First-principles data

(100) zircon-type CeSiO4 surface, thickness t = 10.5 Å; DFT-HSE06; surface formation energy: 0.72 J/m²
(10-10) rhombohedral Ag2 Mg2 Sn2 Sr1 surface (R-3m, No. 166), thickness t = 6.8 Å; DFT-PBEsol; surface formation energy: 0.99 J/m²
Ta3W2Mo2 (P-1), (010) surface, 17.9 Å film; DFT-PBEsol (remark: doubtful: a label or description may not fit the structure that was computed); surface formation energy: 3.53 J/m²
(010) monoclinic ordered GeSe0.5Te0.5 surface (Cm, No. 8), thickness t = 10.1 Å; PET-MAD-S 1.6 (machine-learned potential); surface formation energy: 0.40 J/m²
HfTiN (P3m1), (11-20) surface, 9.3 Å film; HSEsol (remark: doubtful: it includes the strain energy of another functional's geometry); surface formation energy: 2.51 J/m²
Ag4Cu (Pmmm), (110) surface, 6.8 Å film; r2SCAN+SOC (remark: doubtful: it includes the strain energy of another functional's geometry); surface formation energy: 0.98 J/m²
(0001) rhombohedral In2 Te3 surface (R-3c, No. 167), thickness t = 13.3 Å; DFT (LDA) (remark: doubtful: it includes the strain energy of another functional's geometry); surface formation energy: 0.16 J/m²
(10-10) hexagonal Co1 Ga1 Zr1 surface (P-62m, No. 189), thickness t = 13.9 Å; DFT-r2SCAN; surface formation energy: 2.03 J/m²
(110) tetragonal Al5 Fe4 Ni1 surface (P4/mmm, No. 123), thickness t = 4.0 Å; DFT-r2SCAN; surface formation energy: 1.42 J/m²
TiAlN2 (R-3m), (11-20) surface, 5.8 Å film; DFT-PBEsol; surface formation energy: 3.04 J/m²
(010) triclinic Bi5 In1 Mg6 surface (P-1, No. 2), thickness t = 13.1 Å; BEEF-vdW (remark: doubtful: it includes the strain energy of another functional's geometry); surface formation energy: 0.37 J/m²
V4CrCo (P4/mmm), (110) surface, 4.1 Å film; PET-OMat-S (machine-learned potential); surface formation energy: 2.64 J/m²